crystal  symmetry  case  functional  remark  result
Ta4W3  #166  vanadium at the Ta position (next to 5 Ta and 3 W), 1 of 16 replaced  HSE06  -  density of states within about 0.4 eV of the Fermi level 0.704 states/eV per atom
Zr2S  P63/mmc  -  OFR2  -  density of states within about 0.4 eV of the Fermi level 0.530 states/eV per atom
Ba2CaRuO6  #87  S_O center (site 2 of 2), 1 of 18 replaced  HSE06  not the ground state  density of states within about 0.4 eV of the Fermi level 0.034 states/eV per atom; spin polarisation near the Fermi level 51.75 %; net spin moment of the cell 6 μB; largest spin moment on one atom 1.200 μB
Ni3Si  Pm-3m  Cd substituting for Ni, 1 in 24  r2SCAN-L  -  density of states within about 0.4 eV of the Fermi level 0.518 states/eV per atom